clean InP(110) slab, Zn atom (in C2H5Zn; bonded to C, and to P of the surface) of the adsorbed product of the step ZnEt2 → ZnEt* + Et*, adsorbed at an areal density of 0.68/nm² | PBEsol ΔSCF on r²SCAN+rVV10 geometries (remark: not checked against measurements; the product may have lower forms) | Zn 2p3/2 CLS relative to Zn with 2 C neighbors in gaseous Zn(C2H5)2 -1.01 eV
(101)-oriented alpha-cristobalite SiO₂ with 4.9 Q3 Si-OH surface sites per nm², band of the antisymmetric C-H stretch of CH3 bonded to Si (6 modes per cell) at the reacting site before the step O-SiMe3* + ZrCl4 → O-ZrCl3* + SiMe3Cl (earlier: SiMe3(NMe2) binds at O-H and loses NMe2 as HNMe2), supercell cross-section 1.6 nm² | GGA-PBEsol | average length of the bonds undergoing the stretching vibration 1.104 Å
gas-phase abstraction from Hf(CH₃O)₄ by CH₃ to form Hf(CH₃O)₃(HCHO) and CH₄ | transition-state theory with Eckart tunneling on PW6B95-D3(BJ)//ωB97X-D3(BJ) (remark: not checked against measurements) | log10 k at 100 °C (high-pressure limit, k in cm³ molecule⁻¹ s⁻¹) -16.4 | log10 k at 200 °C (high-pressure limit, k in cm³ molecule⁻¹ s⁻¹) -15.7 | log10 k at 300 °C (high-pressure limit, k in cm³ molecule⁻¹ s⁻¹) -15.2 | log10 k at 400 °C (high-pressure limit, k in cm³ molecule⁻¹ s⁻¹) -14.7
indiffusion of atomic chlorine at the aluminum/scandium-terminated Al₃Sc(111) surface, θ = 1.1 Cl atoms nm⁻², penetration from the preferred surface site to the preferred site 2.15–4.3 Å deep | r²SCAN+rVV10 on rescaled rev-vdW-DF2 geometries (remark: not checked against measurements; the saddle leads to a state with a displaced host atom) | ZPE-uncorrected overall barrier 5.62 eV
a-In–Ga–Zn–O with cation ratio In:Ga:Zn = 1:3:2, Zn atom (bonded to 5 O; 3.36 Å from the defect) at an O vacancy with one H 3.8 Å away (charge -1; as H on metal; the missing O was bonded to 3 Ga; the metals nearest to the vacant site are Ga at 1.4 Å, In at 2.1 Å, Zn at 2.4 Å, Ga at 3.3 Å and Ga at 3.4 Å) | r²SCAN (remark: not checked against measurements; a learned potential made the glass; metals trap two of the electrons, and in HSE06 such forms are almost never as stable as charge +1; without the cell's charged background, about 0.2 eV higher per unit of positive charge; with the core hole its sign may differ) | initial-state Zn 1s binding energy relative to the average for zinc in the defect-free film -0.47 eV | change in the atom's initial-state Zn 1s binding energy on introducing the defect -0.19 eV
wurtzite AlN [P63mc], Hf on Al's site next to Hf on Al's site, charge -2, atom: Al with 4 N at 1.76 to 1.90 Å, 3.4 Å from the defect | HSE06 ΔSCF on r²SCAN geometries (remark: such values missed their lab check, which had only other elements) | EB(Al 2p) − EB(Al 2p, perfect crystal) -1.55 eV
non-crystalline In-Zn oxide of metal composition In:Zn = 1:1, O atom (neighbours Zn at 1.96 Å (which has 4 O), In at 2.11 Å (5 O), In at 2.17 Å (4 O), In at 2.37 Å (6 O); 2.52 Å from the defect) at an O vacancy (charge +2; the missing O was bonded to 4 In; nearest metals In at 2.2 Å, In at 2.3 Å, In at 2.4 Å, In at 2.8 Å and Zn at 3.2 Å), broadening of 1 eV, energy axis shifted so the ZnO peak matches experiment | r²SCAN with a full core hole (remark: not checked against measurements; a learned potential made the glass) | maximum cross-section σ_max of the 1st of 3 O K-edge absorption peaks 0.99 Mb | peak absorption cross section at the oxygen K edge (2nd peak out of 3) 0.74 Mb | peak absorption cross section σ_peak at the oxygen K edge (3rd peak out of 3) 0.49 Mb
missing As atom near the interface of Al₂O₃ on In₀.₅Ga₀.₅As(001) terminated by cations, interface 1 (Al₂O₃ on the upper cation-terminated (001) face of In₀.₅Ga₀.₅As), 4.9 Å into In₀.₅Ga₀.₅As, bonded to 2 Ga + 2 In | HISS (remark: one site in one model; includes a wider rearrangement of the stack; not converged with the cell's size; the same calculation in HSE06 missed its lab check) | U_eff (q = +2) -0.60 eV | U_eff (q = +1) 1.48 eV | U_eff (q = 0) -0.06 eV | U_eff (q = -1) 0.39 eV
wet-etch step in which F⁻(aq) cleaves the B-O bond of B(OH)₂-OSi(OH)₃ (model cluster for borosilicate glass), no extra explicit H2O, [etchant] = 1 M, associative mechanism | LC-ωPBE-D3(BJ)/SMD//B3LYP-D4 (remark: this method missed its lab check; with so few waters the separated reactants lie too high, so the etchant seems too reactive) | Gibbs free energy of the reactant complex relative to the separated reactants at 25 °C -58.1 kJ mol⁻¹ | relative Gibbs energy of TS1 (B-F formation, 25 °C, separated reactants taken as zero) -21.4 kJ mol⁻¹ | free energy of the adduct intermediate relative to the isolated reactants at 25 °C -64.3 kJ mol⁻¹ | Gibbs energy at 25 °C of the second transition state, where the boron–oxygen bond breaks, referenced to infinitely separated reactants 26.3 kJ mol⁻¹ | relative Gibbs energy of the post-reaction complex (25 °C, separated reactants as zero) -22.6 kJ mol⁻¹
F-covered monoclinic ZrO₂(1̄11), 18.0 F atoms/nm², ligand transfer F* + SnCl4 → Cl* + SnFCl3, which hands Cl to a top Zr atom (originally bonded to 5 F and 3 O), 1.33 nm^2 surface supercell | rev-vdW-DF2//r²SCAN+rVV10 (remark: not checked against measurements; the ligand ends on another atom; the starting site has a lower form; the surface is metastable, as it has a lower form) | reaction energy from the most strongly bound state found to the separated products 0.95 eV
Ti₂AlN [P6₃/mmc], Zn interstitial migration | PBEsol on r²SCAN geometries (remark: not checked against measurements) | migration energy in the (001) plane 0.37 eV | upper bound on the migration barrier for three-dimensional diffusion 6.79 eV | formation energy of the highest transition state for Zn migration, referenced to bulk Zn 2.01 eV
non-crystalline InGaZnO₄ formed by cooling at 270 kelvin per picosecond, O atom (bonded to 1 Ga and 2 Zn; to 1 Ga and 3 Zn without the defect; 2.72 Å from the defect) at an O vacancy with one H 3.6 Å away (charge -1; as H on metal; the missing O was bonded to 2 In and 1 Ga; the metals nearest to the vacant site are Zn at 1.5 Å, In at 1.9 Å, Zn at 2.1 Å, Zn at 2.6 Å and Ga at 3.0 Å) | r²SCAN (remark: not checked against measurements; a learned potential made the glass; metals trap two of the electrons, and in HSE06 such forms are almost never as stable as charge +1; includes a lasting rearrangement of the glass; without the cell's charged background, about 0.2 eV higher per unit of positive charge; with the core hole its sign may differ) | initial-state O 1s binding energy relative to the average for oxygen in the defect-free film -0.47 eV | change in the atom's initial-state O 1s binding energy on introducing the defect 0.22 eV